Simulation summary

Task: estimate the LDA result for Zn/Ti co-substituted wurtzite AlN with cation-site fractions of 8.33% Zn and 8.33% Ti (film orientation (0001), +2% biaxial strain, Al$_{40}$Zn$_4$Ti$_4$N$_{48}$ simulation cell, one quasi-random structure) (remark: the same calculation in HSE06 missed its lab check).
Answer: theoretical E$_g$ (counting any defect levels) 1.7 eV

Q: What does HSE06 give for LuPtGe [Pnma] (DFT-r2SCAN optimised structure, b$_0$ < a$_0$ < c$_0$)?
A: The G/A (ballistic) across (111) is 0.478 ×10¹⁵ S/m².

Task: estimate the BEEF-vdW on rescaled rev-vdW-DF2 geometries result for outward diffusive transport of chlorine at the aluminum termination of θ-CuAl$_2$(001) (1.4 Cl atoms/nm², from the lowest-energy site at a depth of 2.15–4.3 Å to the lowest-energy site within 2.15 Å below the surface) (remark: not checked against measurements; metastable, as a structure with a displaced host atom lies lower).
Answer: overall energy barrier without zero-point correction 0.59 eV

Q: What does a collision-limit estimate on PBE0-D3(BJ) give for the gas-phase reaction TaCl3(NMe2)2 → TaCl2(NMe2)2 + Cl (remark: not checked against measurements)?
A: The log10 of an upper bound on the high-pressure rate constant in s⁻¹ at 200 °C is -24.2, the log10 of an upper bound on the high-pressure rate constant in s⁻¹ at 300 °C is -17.1 and the log10 of an upper bound on the high-pressure rate constant in s⁻¹ at 400 °C is -12.1.

Q: What does r2SCAN-D4//ωB97X-D3(BJ) give for the gas-phase dissociative ionization e⁻ + Te(SMe)2 → Te(SMe)⁺ + SMe + 2 e⁻ (remark: not checked against measurements; a ground state's spin is unsure)?
A: The thermochemical onset at 0 K is 10.15 eV.

Q: What does B3LYP-D4/C-PCM give for the second transition state in the aqueous cleavage of the Si-N bond of Si(NH2)-NH at a corner of the cage Si4(NH)6, whose other corners bear H (a cluster model of silicon nitride) by HF2⁻ (3 further explicit waters, etchant at 1 mol/L, associative path; at this point: Si-N breaks)?
A: The Si–N(leaving group) distance is 2.490 Å and the magnitude of the imaginary vibrational frequency is 133 cm^-1.

Q: What does HSE06 ΔSCF on r2SCAN+rVV10 geometries give for bare monoclinic HfO2(-111) (remark: its lab check passed, but had no case like this; its calibration, in a metal, may not carry over)?
A: The BE(Hf 4f7/2) relative to E$_{vac}$ for interior atoms ~4 Å beneath the surface (single-line experimental calibration) is 21.54 eV.

Q: What does DD-PBE0 on HSE06 geometries give for a Si vacancy (VSi) in β-SiC (3C, q = +1, S = 1/2, approx. C2v) (remark: a lower, rearranged state exists; the state is in doubt; may be spin-contaminated)?
A: The total spin population on the C atoms is 0.95 electrons and the total spin population on the Si atoms is 0.05 electrons.

Task: estimate the r2SCAN+rVV10//rev-vdW-DF2 result for the reaction AlH3Br* → AlH3* + Br* on Mo(110) (remark: this method puts whole depositions too far uphill; a bond is so stretched that an adsorbate may be little more than its pieces).
Answer: reaction energy relative to isolated adsorbed species, without coadsorbate interactions -0.27 eV

Task: estimate the ωB97M-V//ωB97X-D3(BJ) result for the gas-phase dissociative ionization e⁻ + Ga(O)H → GaO⁺ + H + 2 e⁻ (remark: not checked against measurements; unsure, as CCSD(T) disagrees).
Answer: thermochemical onset at 0 K 12.74 eV

Q: What does HSE06 on r2SCAN geometries give for a Ga atom (with a share of the trapped electrons; neighbours O at 1.89, 2.01 and 2.06 Å; nearest metal Ga at 2.63 Å; 1.43 Å from the defect) at an O vacancy (charge 0; the missing O was bonded to 2 Ga and 1 Zn; nearest metals Ga at 1.4 Å, Ga at 1.5 Å, Zn at 2.1 Å, Ga at 2.8 Å and Ga at 3.7 Å) in amorphous oxide with a metal composition of In:Ga:Zn = 2:1:1 (remark: such values missed their lab check; a learned potential made the glass)?
A: The ⁷¹Ga NMR quadrupolar coupling parameter C_Q is -32.9 MHz and the quadrupolar asymmetry is 0.61.

Q: What does r2SCAN give for diffusion of interstitial Co in NbC [Fm$\bar{3}$m] (remark: not checked against measurements; sensitive to the numerical settings)?
A: The migration energy for three-dimensional diffusion is 2.42 eV and the formation energy of the highest transition state for Co migration, referenced to bulk Co is 6.22 eV.

Q: What does HSE06 give for a N-on-Al antisite (NAl) in wurtzite AlN [P6$_3$mc] (charge +1, spin 1/2, about Cs symmetry, nucleus: N with 3 Al at 1.81 to 1.82 Å, 2.53 Å from the atom with the most spin)?
A: The ¹⁴N isotropic hyperfine coupling constant is 13.4 MHz, the ¹⁴N dipolar HFCC A$_{dip}$ (A∥ = A$_{iso}$ + 2A_dip) is 4.83 MHz, the ¹⁴N quadrupole coupling constant e²qQ/h is -0.23 MHz, the η$_{EFG}$ is 0.55, the local spin population from Voronoi analysis is 0.096 electrons and the s-orbital spin population in the atom's PAW sphere is 0.006 electrons.

Q: What does RPBE//rev-vdW-DF2 give for the reaction SiFN(CH3)2* → SiN(CH3)2* + F* on Si-terminated MnP-type RhSi(011) (axes b < a < c)?
A: The forward activation barrier from the adsorbed reactant is 0.67 eV.

Task: estimate the r2SCAN result for the molecular O$_2$ interstitial defect in amorphous GaZnO (Ga/Zn = 1/2) (void-adjacent site whose q = 0 configuration is triplet O$_2$ with neither O metal-bound) (remark: a learned potential made the glass; not checked against measurements, and a related check on crystals missed; one site in one model).
Answer: (0/−1) defect level below the bottom of the conduction band 0.34 eV

Q: What does transition-state theory on r2SCAN+rVV10 give for the etch step (*O)3Si(NH2) + HF(g) → (*O)3SiF + NH3(g) (HF replacing NH2) on α-cristobalite SiO$_2$ cut along the (101) plane and hydroxylated to 4.9 Q³ Si–OH groups per nm² (A$_{cell}$ = 1.63 nm²) (remark: this method missed its lab check on barriers)?
A: The base-10 logarithm of the reaction rate in s⁻¹ per unoccupied site, starting from the gaseous reactant at 1 Torr and 250 °C is 0.1, the base-10 logarithm of the reaction rate in s⁻¹ per unoccupied site, starting from the gaseous reactant at 1 Torr and 600 °C is 0.9, the log10 of the forward rate constant (s⁻¹) at 25 °C, starting from the adsorbed reactant is -5.2, the log10 of the forward rate constant (s⁻¹) at 250 °C, starting from the adsorbed reactant is 2.5 and the log10 of the forward rate constant (s⁻¹) at 600 °C, starting from the adsorbed reactant is 6.6.

Task: estimate the ωB97M-V//ωB97X-D3(BJ) result for the encounter complex of IrF$_6$ and (CH$_3$)$_3$CNH$_2$ in the gas-phase protolysis yielding Ir((CH$_3$)$_3$CNH)F$_5$ and HF (S = 3/2) (remark: not checked against measurements; strong spin-orbit coupling is left out).
Answer: enthalpy relative to the separated reactants at 298 K -122.7 kJ/mol

Task: estimate the RPBE//r2SCAN+rVV10 result for the ligand transfer Cl* + CF3COOH → CF3COO* + HCl, which hands CF3COO to a top Cu atom (originally bonded to 3 Cl) on CuCl(110) (1.60 nm² cell) (remark: not checked against measurements; the ligand ends on another atom; the whole slab distorted, so it may not be the real surface).
Answer: reaction energy from the separated reactants to the separated products 0.80 eV

Task: estimate the LAK ΔSCF on r2SCAN geometries result for the O atom (of those within 4 Å) whose 1s level changes most at an O vacancy (charge +2) in amorphous indium gallium oxide with an atomic In:Ga ratio of 3:1 (remark: not checked against measurements; a learned potential made the glass; some sites include a lasting rearrangement of the glass).
Answer: dispersion (1 s.d.) of oxygen 1s core-level shifts among 16 sites 0.36 eV

Q: What does r2SCAN+rVV10 give for a free-standing (110) film of 8 cation layers cut from polar orthorhombic (Pca21) ZrO2 (polar axis c, with 1 × (O added as a peroxide) on each face per 37 Å² cell) (remark: not checked against measurements)?
A: The cation layer 1 effective coordination number (layers numbered from the surface, mean of top and bottom) is 5.8, the cation layer 2 effective coordination number (layers numbered from the surface, mean of top and bottom) is 6.9, the cation layer 3 effective coordination number (layers numbered from the surface, mean of top and bottom) is 6.8 and the cation layer 4 effective coordination number (layers numbered from the surface, mean of top and bottom) is 6.7.

Task: estimate the RPBE on rescaled r2SCAN geometries result for a free-standing (111) slab, 0.77 nm thick, of RhAl [Pm$\bar{3}$m] (conduction along [10$\bar{1}$] at 300 K, 9 layers of atoms, each face ending in aluminum) (remark: not checked against measurements).
Answer: conductance per unit width in the ballistic limit (Fermi energy shifted by -0.2 eV) 5.98 G₀/nm, conductance per unit width in the ballistic limit (Fermi energy shifted by -0.1 eV) 5.64 G₀/nm, conductance per unit width in the ballistic limit (Fermi energy shifted by +0.1 eV) 5.78 G₀/nm and conductance per unit width in the ballistic limit (Fermi energy shifted by +0.2 eV) 6.11 G₀/nm

Task: estimate the LC-ωPBE-D3(BJ)/SMD//B3LYP-D4 with no outer waters and a literature proton hydration energy result for NbO(OH)3(H2O)2(aq) + H⁺ + HSO4⁻ = Nb(SO4)(OH)3(H2O)2(aq) + H2O (ligand, in any protonation state: sulfate) (remark: not checked against measurements, and ωB97M-V/SMD's mean absolute error on binding constants is 8.1 log units).
Answer: log K$_{eq}$ at 25 °C 4.3

Q: What does rev-vdW-DF2 give for the Al$_3$Sc(1 0 0) surface [Pm$\bar{3}$m] (outer planes as cut: Al2/AlSc/Al2/AlSc at depths of 0.0/2.0/4.1/6.1 Å) (remark: not checked against measurements)?
A: The surface energy σ (at mid-range chemical potentials) is 1.5 J m-2, the surface energy σ (Al-poor limit) is 1.7 J m-2 and the surface energy σ (Al-rich limit) is 1.3 J m-2.

Task: estimate the scalar-relativistic LDA result for the isolated neutral Mn–Cu diatomic system (pair energy minus the sum of the isolated-atom energies, lowest state found) (remark: not checked against measurements).
Answer: pair potential V(r) at r = 1.2 Å 27.44 eV, pair potential V(r) at r = 1.3 Å 16.78 eV, pair potential V(r) at r = 1.4 Å 10.06 eV, pair potential V(r) at r = 1.5 Å 5.427 eV, pair potential V(r) at r = 1.6 Å 2.486 eV and pair potential V(r) at r = 1.8 Å -0.598 eV